Calculated properties

crystal & symmetry & case & method & remark & result \\
\hline
MoSi$_{2}$ & I4/mmm & tungsten diffusing interstitially & PBEsol on r2SCAN geometries & not checked against measurements; may not be converged with the cell's size & E$_{sol}$ of W at the highest saddle point (μ_W = E$_{bulk}$) 9.24 eV \\
WSi2 & I4/mmm & Mo migration by the interstitial mechanism & PBEsol on r2SCAN geometries & not checked against measurements; may not be converged with the cell's size & E$_{sol}$ of Mo at the highest saddle point (μ_Mo = E$_{bulk}$) 9.44 eV \\
Zr & P6$_{3}$/mmc & nickel diffusing interstitially & PBEsol on r2SCAN geometries & not checked against measurements & E$_{sol}$ of Ni at the highest saddle point (μ_Ni = E$_{bulk}$) 0.93 eV \\
TiB$_{2}$ & P6/mmm & ruthenium diffusing interstitially & optB86b-vdW on r2SCAN geometries & not checked against measurements; may not be converged with the cell's size & E$_{sol}$ of Ru at the highest saddle point (μ_Ru = E$_{bulk}$) 10.97 eV \\
Ta & Im$\bar{3}$m & silicon diffusing interstitially & RPBE on r2SCAN geometries & not checked against measurements & E$_{sol}$ of Si at the highest saddle point (μ_Si = E$_{bulk}$) 2.67 eV \\